Hg$_5$O$_2$ (No. 2), temperature: 600, doping: 20 | a constant relaxation time in r2SCAN | n-type Seebeck coefficient S (CRTA, n = 10²⁰ cm⁻³, T = 600 K): -75 uV/K | p-type Seebeck coefficient S (CRTA, p = 10²⁰ cm⁻³, T = 600 K): 204 uV/K